Computed values

tetragonal intermetallic Sr4IrAu (P4/mmm); r2SCAN-L; N(E) within ~0.2 eV of EF 0.235 states/eV per atom
monoclinic Rb4Pd2As3P (Pm); MACE-MPA-0 (machine-learned potential); transverse acoustic velocity vT in polycrystalline form 1.577 km/s; Debye characteristic temperature from elastic data 166.2 K
monoclinic ordered Mo0.25W0.75O3 (Pm); HISS; atomic volume 13.7 Å3/atom
TaNbBi2 (Pmm2), +2% biaxial strain in the (010) plane, other dimensions held; DFT (PBEsol); E(ε) − E(0) 13.66 meV per atom; average in-plane stress (tensile positive) 4.571 GPa
Nb2MnRu (Fm-3m); PET-OMat-S (machine-learned potential) (remark: without LO-TO splitting); highest-frequency Γ mode without LO–TO splitting 201 cm^-1
YAgSn (F-43m); HSE06 hybrid DFT (remark: without LO-TO splitting); highest-frequency Γ mode without LO–TO splitting 164 cm^-1
tetragonal yttrium scandium gallium nitride (YScGa2N4) (P4mm); DFT (PBEsol) (remark: doubtful); me* 0.26 m_e
rhombohedral potassium sodium gold phosphide (KNa2Au3P2) (R-3m); HSE06 hybrid DFT; theoretical E_gap 0.90 eV
monoclinic NaYAs2O7 (C2); r2SCAN+D3(BJ); me* 0.51 m_e
monoclinic zirconium tin selenide (ZrSnSe4) (C2/m); r2SCAN meta-GGA; N(E) within ~0.2 eV of EF 0.169 states/eV per atom
rhombohedral Hg2Zn3S2Se3 (R3m), on the lattice of Cd2Zn3S2Se3; HSE06 hybrid DFT; theoretical Eg^dir 0.893 eV
TaRh (P2/m); DFT-LDA (remark: doubtful: it includes the strain energy of another functional's geometry); total energy with respect to the P4/mmm structure 23.98 meV per atom
monoclinic potassium indium sulfide (KInS) (P21/m); PET-OMat-S+D3(BJ) (machine-learned potential); incompressibility 16 GPa
Cu2ZnSnSe3S (Cm), on the lattice of Cu2CdSnSe3S; DFT (PBEsol); min. optical phonon freq. at Γ (imag. as negative) 64.04 cm^-1
orthorhombic hafnium niobium nitride (HfNbN2) (Pmmn); r2SCAN meta-GGA; theoretical E_gap 0.00 eV
tetragonal cadmium zinc tin selenide (CdZnSnSe4) (I-4), +2% biaxial strain in the (001) plane; r2SCAN+D3(BJ); static k value 10.5
trigonal SnMoS2Se2 (P3m1); r2SCAN+rVV10 (remark: without LO-TO splitting); highest-frequency Γ mode without LO–TO splitting 366 cm^-1
trigonal Hf3SSe5 (P3m1); DFT-LDA; theoretical E_gap 0.33 eV
tetragonal Cs2TiBr5I (I4mm), +0.5% biaxial strain in the (110) plane; DFT (PBEsol); atomic volume 34.9 Å3/atom
orthorhombic Al4NAs3 (Amm2), +1.5% biaxial strain in the (001) plane, other dimensions held; DFT (PBEsol); E(ε) − E(0) 4.686 meV per atom; average in-plane stress (tensile positive) 2.539 GPa
orthorhombic manganese indium phosphide (Mn2InP2) (Cmmm), on the lattice of Mn2InB2; HSE06 hybrid DFT; N(E) within ~0.2 eV of EF 0.254 states/eV per atom
orthorhombic intermetallic MgZn2Al3 (Cmmm); PET-OMat-S (machine-learned potential); min. optical phonon freq. at Γ (imag. as negative) 83.40 cm^-1
orthorhombic TaTi3CN (Imm2); r2SCAN meta-GGA; enthalpy of formation -1.03 eV atom⁻¹
Pb3ZnSe2Te2 (R3m); DFT (PBEsol); atomic volume 28.2 Å3/atom